DFT results

Fe2Co9Pd in P3m1, +2% uniaxial strain along [0001], other dimensions held; PBEsol; mean nearest-neighbour distance 2.460 angstrom; shortest Pd–neighbor distance in the first coordination shell 2.499 angstrom; first-shell Pd bond distance (max.) 2.696 angstrom
Nb3Cr2Mo3 intermetallic in Immm, same cell size and shape as Nb3W2Mo3; r2SCAN; mean nearest-neighbour distance 2.672 angstrom; average distance from the Cr site to its 14 nearest neighbors 2.896 angstrom
Cr5W2 intermetallic in I4/mmm, same cell size and shape as Nb5W2; r2SCAN; mean nearest-neighbour distance 2.795 angstrom; average first-shell bond length around the Cr site 2.915 angstrom
Ru5Ge2Si3 in P2/m, on the lattice of Co5Ge2Si3; PBEsol; mean nearest-neighbour distance 2.404 angstrom; average first-shell bond length around the Ru site 2.566 angstrom
ScPbIO6 in P312, same cell size and shape as GaPbIO6; r2SCAN; mean nearest-neighbour distance 1.961 angstrom; average distance from the Sc site to its 6 nearest neighbors 2.064 angstrom
GaSc2N3 in Amm2, on the lattice of GaAl2N3; r2SCAN; mean nearest-neighbour distance 1.890 angstrom; average first-shell bond length around the Sc site 1.959 angstrom
FeCoGa intermetallic in P3m1, same cell size and shape as FeCoAl; PBEsol; mean nearest-neighbour distance 2.409 angstrom; average first-shell bond length around the Ga site 2.540 angstrom
ErZrCo2 intermetallic in Fm-3m, biaxially strained by +3% in the (110) plane, cell otherwise fixed; PBEsol; mean nearest-neighbour distance 2.784 angstrom; shortest Co–neighbor distance in the first coordination shell 2.780 angstrom; first-shell Co bond distance (max.) 2.853 angstrom
GeSbTe3 in P21/m, [010], [100] shear strain component = +1.5%; r2SCAN+rVV10; mean nearest-neighbour distance 2.875 angstrom; shortest Ge–neighbor distance in the first coordination shell 2.762 angstrom; first-shell Ge bond distance (max.) 3.145 angstrom
CH6BF4N3 in R3m; HSE06+D3; mean nearest-neighbour distance 1.160 angstrom; shortest B–neighbor distance in the first coordination shell 1.384 angstrom; first-shell B bond distance (max.) 1.409 angstrom
FePt2Zn intermetallic in P4/mmm, biaxially strained by +2.4% in the (001) plane, cell otherwise fixed; PBEsol; mean nearest-neighbour distance 2.678 angstrom; shortest Zn–neighbor distance in the first coordination shell 2.706 angstrom; first-shell Zn bond distance (max.) 2.835 angstrom
Rh4NiCu5 intermetallic in P3m1, biaxially strained by +1% in the (0001) plane, cell otherwise fixed; PBEsol; mean nearest-neighbour distance 2.565 angstrom; shortest Rh–neighbor distance in the first coordination shell 2.541 angstrom; first-shell Rh bond distance (max.) 2.657 angstrom